Calculated properties

At the PET-OMAD-S (machine-learned potential) level, Mo₂AsS₂ [#11] shows an energy of formation of -0.68 eV per atom.
At the PBEsol level, Ag₄Cu [#47] shows an energy of formation of 0.06 eV per atom.
At the PET-OMat-S (machine-learned potential) level, CaMgIn [#62] shows an energy of formation of -0.34 eV per atom.
At the MACE-MPA-0 (machine-learned potential) level, Ca₃Zn₄ [#71] shows an energy of formation of -0.27 eV per atom.
At the MACE-MPA-0 (machine-learned potential) level, La₂Zr₃Zn₂ [#160] shows an energy of formation of -0.08 eV per atom.
At the rev-vdW-DF2 level, WV₂MoSe₈ [#8] shows an energy of formation of -0.66 eV per atom.
At the r²SCAN+D3(BJ) level, Ga₂S₂Te [#166] shows an energy of formation of -0.51 eV per atom.
At the MACE-MPA-0 (machine-learned potential) level, LaIrAl2 [Cmcm] shows an energy of formation of -0.80 eV per atom.
At the SevenNet-l3i5 (machine-learned potential) level, V10Mn [C2/m] shows an energy of formation of -0.06 eV per atom.
According to PBEsol, Hf₃Si [#221] has an energy of formation of -0.34 eV per atom.
According to PET-OMat-S (machine-learned potential), PbGe₂Se₃ [#63] has an energy of formation of -0.19 eV per atom.
At the r²SCAN-L level, Ag₄SnSb [#123] (remark: doubtful: it includes the strain energy of another functional's geometry) shows an energy of formation of 0.10 eV per atom.
According to r²SCAN+SOC, Y3C [Immm] (remark: doubtful: it includes the strain energy of another functional's geometry) has an energy of formation of -0.29 eV per atom.
According to PET-OMAD-S (machine-learned potential), Ca₂PtSi [#11] has an energy of formation of -0.79 eV per atom.
According to BEEF-vdW, TiVFeCo [#216] (remark: doubtful: it includes the strain energy of another functional's geometry) has an energy of formation of -0.23 eV per atom.
At the MACE-MPA-0 (machine-learned potential) level, pyrochlore Lu2Zr2O7 [Fd-3m] shows an energy of formation of -3.57 eV per atom.
According to WC, VRh8 [I4/mmm] (remark: doubtful: it includes the strain energy of another functional's geometry) has an energy of formation of -0.18 eV per atom.
At the LAK level, Zr3Nb2TaGe4 [P2/m] (remark: doubtful: it includes the strain energy of another functional's geometry) shows an energy of formation of -0.64 eV per atom.
According to PBEsol, AgCdGaTe3 [Cm] has an energy of formation of -0.26 eV per atom.
According to OFR2, PdAu₃In₂ [#12] (remark: doubtful: it includes the strain energy of another functional's geometry) has an energy of formation of -0.21 eV per atom.
According to TM, BaAuGe2 [Cmcm] (remark: doubtful: it includes the strain energy of another functional's geometry) has an energy of formation of -0.54 eV per atom.
At the PBEsol level, SrAgAl₆ [#123] shows an energy of formation of -0.16 eV per atom.
At the PET-OMat-S (machine-learned potential) level, Rh2Co4Pt [R3m] shows an energy of formation of 0.05 eV per atom.
According to r2SCAN, Ta₃Ir₃RuAl [#139] has an energy of formation of -0.70 eV per atom.
According to BEEF-vdW, Nb₄Pd₃Pt₉ [#8] has an energy of formation of -0.59 eV per atom.
According to MACE-MPA-0 (machine-learned potential), V₂Fe₃Pt₃ [#21] has an energy of formation of -0.34 eV per atom.
According to r2SCAN, BaCaPt₂Ga₂ [#164] has an energy of formation of -0.90 eV per atom.
According to r²SCAN+SOC, Ca2PbBr6 [P-31m] (remark: doubtful: it includes the strain energy of another functional's geometry) has an energy of formation of -1.97 eV per atom.
According to r2SCAN, InSc2AlO6 [Cm] has an energy of formation of -3.10 eV per atom.
According to PBEsol, In₂GaTe₂Se [#44] has an energy of formation of -0.30 eV per atom.
According to HSE06, CaScSe₂ [#166] (remark: doubtful: it includes the strain energy of another functional's geometry) has an energy of formation of -1.94 eV per atom.
At the SevenNet-l3i5 (machine-learned potential) level, AuAsO₃ [#12] shows an energy of formation of -0.76 eV per atom.